- Ga2NP (space group P3m1), +2% (0001) biaxial strain, out-of-plane dimension fixed: PBE+D3 average DOS within approximately ±0.2 eV of the Fermi level 0.083 states/eV per atom
- LiMg2 (space group P-3m1), uniaxially strained by +2.25% along [11-20]: DFT-PBE average DOS within approximately ±0.2 eV of the Fermi level 0.406 states/eV per atom
- Co2GaAl (space group P4/mmm), +1% uniaxial strain along [110]: DFT-PBE average DOS within approximately ±0.2 eV of the Fermi level 0.563 states/eV per atom, Fermi-surface average of v_F 2.400 10⁵ m/s, E_strain 0.934 meV atom⁻¹, applied uniaxial stress (σ > 0 for tension) 2.395 GPa
- TaNb3P4 (space group Pmmm): DFT-PBEsol average DOS within approximately ±0.2 eV of the Fermi level 0.689 states/eV per atom
- ordered Sn0.5Ge0.5 (space group Pmna), +1% (001) biaxial strain, out-of-plane dimension fixed: DFT-PBEsol average DOS within approximately ±0.2 eV of the Fermi level 0.109 states/eV per atom, E_strain 1.746 meV atom⁻¹, mean biaxial stress (tension positive) 1.100 GPa
- PtPdSi (space group P-62m), under biaxial strain of -1.5% in the (0001) plane: DFT-PBE average DOS within approximately ±0.2 eV of the Fermi level 0.196 states/eV per atom, E_strain 4.724 meV atom⁻¹, mean biaxial stress (tension positive) -3.533 GPa
- RuIrCo (space group Imm2): DFT-PBE average DOS within approximately ±0.2 eV of the Fermi level 1.147 states/eV per atom, Fermi-surface average of v_F 3.771 10⁵ m/s, spin polarization around the Fermi energy -19.77 %, max. atomic spin moment m_s 0.927 μ_B
- TaAsCl (space group R3m), 0.5 GPa: PBE+D3(BJ) average DOS within approximately ±0.2 eV of the Fermi level 0.459 states/eV per atom